Calculated properties

LDA gives Cu3Pd (P6_3/mmc, #194) a density of states within about 0.2 eV of the Fermi level of 0.336 states/eV per atom.
WC gives Al2TiV (P4/mmm, #123) a density of states within about 0.2 eV of the Fermi level of 0.737 states/eV per atom and a mean Fermi velocity of 3.191 10⁵ m/s.
rVV10+SOC gives S5SeTi3 (P3m1, #156) a density of states within about 0.2 eV of the Fermi level of 0.625 states/eV per atom.
r²SCAN predicts that LaN2Ni2Sr (P-4m2, #115) has a density of states within about 0.2 eV of the Fermi level of 0.257 states/eV per atom, a spin polarisation near the Fermi level of -64.14 % and a largest spin moment on one atom of 0.448 μB.
BEEF-vdW predicts that Mo2Te6Ti (C2/m, #12) (in the Zr2TiTe6 lattice) has a density of states within about 0.2 eV of the Fermi level of 0.636 states/eV per atom.
r²SCAN predicts that MgSrZn5 (I-4m2, #119) has a density of states within about 0.2 eV of the Fermi level of 0.256 states/eV per atom.
BEEF-vdW gives ordered W0.5Mo0.5Si0.5Ge1.5 (Cm, #8) (uniaxially strained by +1% along [100], zero transverse strain) a density of states within about 0.2 eV of the Fermi level of 0.204 states/eV per atom.
r²SCAN gives FeNbTi (Imma, #74) a density of states within about 0.2 eV of the Fermi level of 0.866 states/eV per atom.
optB86b-vdW predicts that Cu2GeMnSe3Te (Cm, #8) has a density of states within about 0.2 eV of the Fermi level of 0.144 states/eV per atom, a spin polarisation near the Fermi level of 0.32 % and a largest spin moment on one atom of 4.117 μB.
r²SCAN+D3(BJ)+SOC predicts that Cu2Ga2YZr (P-6m2, #187) has a density of states within about 0.2 eV of the Fermi level of 0.749 states/eV per atom.
r²SCAN gives Cu2InZr (Fm-3m, #225) a density of states within about 0.2 eV of the Fermi level of 0.315 states/eV per atom and a mean Fermi velocity of 7.310 10⁵ m/s.
r²SCAN predicts that Si4GeC3 (P-43m) (+1.6% biaxial strain in the (001) plane) has a density of states within about 0.2 eV of the Fermi level of 0.108 states/eV per atom, an energy relative to the unstrained cell of 6.380 meV/atom and a mean in-plane stress, positive in tension of 4.959 GPa.
mBEEF predicts that Ag5MgSr (I-4m2, #119) has a density of states within about 0.2 eV of the Fermi level of 0.365 states/eV per atom.
LDA predicts that LaMo2Ge2C (P4/mmm) has a density of states within about 0.2 eV of the Fermi level of 0.544 states/eV per atom.
HSE06 predicts that Ti2W (I4/mmm, #139) (+3% equibiaxial strain in (001)) has a density of states within about 0.2 eV of the Fermi level of 1.205 states/eV per atom, a mean Fermi velocity of 3.094 10⁵ m/s, an energy relative to the unstrained cell of 12.51 meV/atom and a mean in-plane stress, positive in tension of 4.078 GPa.
LDA predicts that InNb2 (I4/mmm, #139) has a density of states within about 0.2 eV of the Fermi level of 0.894 states/eV per atom and a mean Fermi velocity of 3.262 10⁵ m/s.